DFT results

gaseous RhBr⁺, quartet, cation of: rhodium monobromide / r2SCAN-D4//ωB97X-D3(BJ) (remark: the doublet is spin-contaminated, so the true gap may differ much) / electronic energy of the doublet relative to the quartet 0.35 eV
gaseous MoF3(NH2)⁻, quartet, anion of: amidotrifluoromolybdenum / ωB97M-V//ωB97X-D3(BJ) (remark: the doublet is spin-contaminated, so the true gap may differ much) / electronic energy of the doublet relative to the quartet 0.19 eV